DFT results

We ran r2SCAN+rVV10 on the reaction Si-C + CH3OH → Si-OCH3 + H-C of one molecule with one Si-C bond in Si42C10O64 model of amorphous silicon oxycarbide containing 9 at.% carbon and no hydrogen (at one 2.05 Å bond picked for a low transition state, with the attacked Si bonded to 2 O and 2 C, and the leaving C to 4 Si at angles of 100°, 101° and 113° to the bond, in the product) (remark: the glass is a bond-switching model) and found that its distance between the attacked Si and the leaving C is 3.32 Å, its d(Si–O) between the attacked atom and the O from the molecule is 1.66 Å, its distance between the O of the molecule and the transferred H is 3.91 Å and its leaving C–transferred H separation is 1.10 Å.